tetragonal MgHfZrPd intermetallic in P4mm, No. 99 by r2SCAN => volume 19.9 Å³/atom
MoWRhCo in Pmmm, 1 + 1 superlattice by HSE06 => volume 13.5 Å³/atom